HSE06 predicts that monoclinic MgFeF4 (magnesium iron fluoride) (C2/c, monoclinic) has a formation enthalpy of -3.09 eV atom⁻¹.
HSE06 gives rhombohedral Mg4Cu2Zn intermetallic (R-3m, rhombohedral) (remark: doubtful: it includes the strain energy of another functional's geometry) a formation enthalpy of -0.04 eV atom⁻¹.
LDA gives Ag3AsS4 (Pmn21) (remark: doubtful: it includes the strain energy of another functional's geometry) a formation enthalpy of -0.09 eV atom⁻¹.
PET-MAD-S 1.6 (machine-learned potential) gives rhombohedral La2Rh3Hg intermetallic (R-3m, rhombohedral) a formation enthalpy of -0.64 eV atom⁻¹.
PET-OMat-S+D3(BJ) (machine-learned potential) gives tetragonal Cs2InBr4Cl (I4mm, tetragonal) a formation enthalpy of -1.68 eV atom⁻¹.
GAM gives Rb4KF5 (I4/mmm) (remark: doubtful: it includes the strain energy of another functional's geometry) a formation enthalpy of -2.68 eV atom⁻¹.
mBEEF gives cubic NbNiSn intermetallic (F-43m, cubic) (remark: doubtful: it includes the strain energy of another functional's geometry) a formation enthalpy of -0.25 eV atom⁻¹.
PET-OMAD-S (machine-learned potential) gives tetragonal Na3LiBe4Sb4 (sodium lithium beryllium antimonide) (I4mm, tetragonal) a formation enthalpy of -0.18 eV atom⁻¹.
r2SCAN gives monoclinic RbAgS3 (rubidium silver sulfide) (C2/c, monoclinic) a formation enthalpy of -0.53 eV atom⁻¹.
r²SCAN+rVV10 gives Ba2ZnO3 (C2/c) a formation enthalpy of -2.52 eV atom⁻¹.
SCAN+rVV10 predicts that trigonal CsRbMgCrH6 (P3m1, trigonal) has a formation enthalpy of -0.28 eV atom⁻¹.
PBEsol predicts that MoCrAsP3 (Cm) has a formation enthalpy of -0.46 eV atom⁻¹.
GAM gives Ca3PdCu (P21/m) (remark: doubtful: it includes the strain energy of another functional's geometry) a formation enthalpy of -0.13 eV atom⁻¹.
PBEsol predicts that Sn3Ge2 (Imma) has a formation enthalpy of 0.06 eV atom⁻¹.
r²SCAN+rVV10 predicts that In5Ga3Se6S2 (P3m1) has a formation enthalpy of -0.67 eV atom⁻¹.
r2SCAN gives Ba5Ga2Bi5 (C2/m) a formation enthalpy of -0.88 eV atom⁻¹.